Simulation summary

isolated neutral Tc–Os atom pair, lowest-energy electronic state found by scalar-relativistic r2SCAN → energy of the next electron configuration found above the lowest at 1.4 Å separation 0.81 eV, energy of the next electron configuration found above the lowest at 1.5 Å separation 0.83 eV, energy of the next electron configuration found above the lowest at 1.6 Å separation 0.70 eV, energy of the next electron configuration found above the lowest at 1.8 Å separation 0.55 eV, energy of the next electron configuration found above the lowest at 2 Å separation 0.46 eV
isolated neutral Zr–Rh atom pair, lowest-energy electronic state found by scalar-relativistic r2SCAN → energy of the next electron configuration found above the lowest at 0.3 Å separation 0.58 eV, energy of the next electron configuration found above the lowest at 0.35 Å separation 0.17 eV, energy of the next electron configuration found above the lowest at 0.4 Å separation 0.26 eV, energy of the next electron configuration found above the lowest at 0.45 Å separation 0.25 eV, energy of the next electron configuration found above the lowest at 0.5 Å separation 0.24 eV, energy of the next electron configuration found above the lowest at 0.6 Å separation 0.74 eV
isolated neutral Cr–Zn atom pair, lowest-energy electronic state found by scalar-relativistic r2SCAN → energy of the next electron configuration found above the lowest at 1.1 Å separation 0.01 eV, energy of the next electron configuration found above the lowest at 1.2 Å separation 0.19 eV, energy of the next electron configuration found above the lowest at 1.3 Å separation 0.10 eV, energy of the next electron configuration found above the lowest at 1.4 Å separation 0.12 eV, energy of the next electron configuration found above the lowest at 1.5 Å separation 0.38 eV, energy of the next electron configuration found above the lowest at 1.6 Å separation 0.61 eV
isolated neutral Ag–Hf atom pair, lowest-energy electronic state found by scalar-relativistic r2SCAN → energy of the next electron configuration found above the lowest at 1.6 Å separation 0.01 eV, energy of the next electron configuration found above the lowest at 1.8 Å separation 0.10 eV, energy of the next electron configuration found above the lowest at 2 Å separation 0.01 eV, energy of the next electron configuration found above the lowest at 2.2 Å separation 0.01 eV, energy of the next electron configuration found above the lowest at 2.4 Å separation 0.02 eV